First-principles data

formula & space group & case & method & remark & result \\
\hline
Mo3 Nb1 S1 Se7 & P3m1 & substitutional antimony on the sulfur site, sublattice concentration 1/4 & LDA & - & electronic DOS in a window of about ±0.4 eV centered on the Fermi energy 0.306 states/eV per atom \\
anti-K2NiF4-type Ca$_4$Bi$_2$O & - & substitutional selenium on the bismuth site, sublattice concentration 1/10 & HSE06 & - & calculated max. energy gap near E$_F$ 1.570 eV; calculated E$_{LUMO}$ − E$_{HOMO}$ 0.000 eV \\
Ge4 Ni3 Pt1 Sr2 & P-4m2 & neutral vacancy on the germanium sublattice (site 1 of 3), 30-atom supercell & HSE06 & - & electronic DOS in a window of about ±0.4 eV centered on the Fermi energy 0.475 states/eV per atom \\
Mg2 Se1 Te1 & P4/mmm & (110) face, 17.1-Å-thick slab & HSEsol & - & electron affinity χ 3.97 eV \\
Ge3 Ni1 Pt2 Ti3 & P3m1 & neutral vacancy on the germanium sublattice (next to 4 Pt), 36-atom supercell & r²SCAN & - & average outward breathing displacement of the defect's nearest neighbours 0.017 angstrom; largest atomic shift in the host crystal 0.039 angstrom \\
Ge2 Sc2 Se5 & Cm & (010) face, 10.9-Å-thick slab & HSE06 & - & average distance from each atom to its closest neighbor 2.580 angstrom; height difference between the highest and lowest nuclei in the film 8.935 angstrom; shortest interatomic distance 2.538 angstrom \\
Ge2 Hf3 & P4/mbm & substitutional nickel on the hafnium site (4-fold site), sublattice concentration 1/18 & r²SCAN & - & electronic DOS in a window of about ±0.4 eV centered on the Fermi energy 0.597 states/eV per atom \\
BaSn2O3 & Pca21 & P substituting for O (site 2 of 3), 1 in 12 & HSE06 & doubtful: a missing or small moment may come from starting with too little spin, or none & calculated max. energy gap near E$_F$ 1.206 eV; calculated E$_{LUMO}$ − E$_{HOMO}$ 0.000 eV \\
BiRhF6 & R-3 & Hf substituting for Bi, 1 in 4 & r²SCAN+D3(BJ) & - & net spin magnetisation per cell 1 Bohr magnetons; maximum local spin moment 0.262 Bohr magnetons \\
Cd1 F6 Mg1 Rb2 & Fm-3m & neutral vacancy on the fluorine sublattice, 30-atom cell, chemical potentials of the pure elements & SevenNet-0 (machine-learned potential) & - & defect formation energy 3.95 eV \\
Ag1 Sb1 Se1 & Pnma & (010) face, 4.3-Å-thick slab & r²SCAN & - & average distance from each atom to its closest neighbor 2.546 angstrom; height difference between the highest and lowest nuclei in the film 2.742 angstrom; shortest interatomic distance 2.529 angstrom \\
Al1 Au1 Hf1 Ni1 & P-3m1 & - & PBEsol+DMFT & - & long-time d-shell moment in the paramagnet (maximum over sites) 0.055 Bohr magnetons; largest instantaneous d-shell magnetic moment 1.021 Bohr magnetons; quasiparticle mass enhancement 1.086 \\
Ag3 Pt2 Y3 & P-62m & - & TM & - & electronic DOS in a window of about ±0.4 eV centered on the Fermi energy 0.589 states/eV per atom \\
Ag2 In5 & I4/mmm & substitutional cadmium on the indium site (site 2 of 3), sublattice concentration 1/25 & LDA & doubtful: it includes the strain energy of another functional's geometry & energy of substitution 0.01 eV \\
Bi1 P1 Sc2 & P6$_3$/mmc & (11-20) face, 7.6-Å-thick slab & HSEsol+SOC & doubtful: this k-mesh is coarse for a metal & workfunction 4.06 eV \\
antiperovskite Ni$_3$ZnN & - & - & r²SCAN & - & electronic DOS in a window of about ±0.4 eV centered on the Fermi energy 0.682 states/eV per atom \\
Al2 Ba1 Bi2 O7 & R32 & substitutional tin on the bismuth site, sublattice concentration 1/8 & PBEsol & - & energy of substitution 0.36 eV \\
Ir1 Rh1 Si1 Zn1 & F-43m & (110) face, 6.3-Å-thick slab & PBEsol & - & calculated electronic band gap 0.00 eV \\
Cu1 O4 Y2 & Cmce & substitutional zirconium on the yttrium site, sublattice concentration 1/8 & r²SCAN & - & electronic DOS in a window of about ±0.4 eV centered on the Fermi energy 0.123 states/eV per atom \\
Rb2TeO2F4 & - & (110) film, about 10 Å thick ({10-10} on the underlying hexagonal axes), with Cs for the outermost Rb & HISS & - & electron affinity χ 1.36 eV \\
Hf1 Pt8 & I4/mmm & (100) face, 16.8-Å-thick slab & PBEsol & - & electronic DOS in a window of about ±0.2 eV centered on the Fermi energy 1.040 states/eV per atom \\
indium disilicate & Fd-3m & substitutional cadmium on the indium site, sublattice concentration 1/8 & MACE-MPA-0 (machine-learned potential) & - & energy of substitution 1.39 eV \\
Pt2Sn & I4/mmm & - & r²SCAN+SOC & - & electronic DOS in a window of about ±0.4 eV centered on the Fermi energy 0.351 states/eV per atom \\
MgYScAl & F-43m & - & PBEsol & - & volume 22.2 A^3/atom \\
Mo4 Si5 Ti2 & C2/c & substitutional arsenic on the silicon site (next to 6 Mo, 3 Si and 1 Ti), sublattice concentration 1/20 & LDA & - & electronic DOS in a window of about ±0.4 eV centered on the Fermi energy 0.651 states/eV per atom \\
Rh2NiAl3 & P4/mmm & - & HSE06 & doubtful: it includes the strain energy of another functional's geometry & heat of formation -1.13 eV atom⁻¹ \\
Fe2 Pt3 & Fdd2 & (100) face, 6.9-Å-thick slab & LDA & - & magnetic moment per atom 1.45 Bohr magnetons per atom \\
purple plague (AuAl2) & Fm-3m & Sn substituting for Al, 1 in 16 & LDA & - & electronic DOS in a window of about ±0.4 eV centered on the Fermi energy 0.273 states/eV per atom \\
Y2Pt3CuGe4 & P-4m2 & neutral Pt vacancy (4-fold site), 30-atom cell, from the pure elements & PET-OMAD-S (machine-learned potential) & - & defect formation energy 1.87 eV \\
NaSnBr3 & - & Cl substituting for Br (next to 3 Na and 3 Sn) in a sheet, 1 in 12 & r²SCAN & - & lattice parameter a 4.258 angstrom; lattice parameter b 7.389 angstrom; thickness d from the bottommost to the topmost atom 7.191 angstrom; average distance from the dopant site to its 6 nearest neighbors 3.094 angstrom; areal strain based on area per atom -1.024 % \\
Pt2 Sn3 & P6$_3$/mmc & substitutional aluminum on the tin site (10-fold site), x_Al = 4.17% & HLE17 & - & electronic DOS in a window of about ±0.4 eV centered on the Fermi energy 0.345 states/eV per atom \\
palladium silicide & Fm-3m & substitutional gallium on the silicon site, sublattice concentration 1/8 & r²SCAN & - & electronic DOS in a window of about ±0.4 eV centered on the Fermi energy 0.432 states/eV per atom \\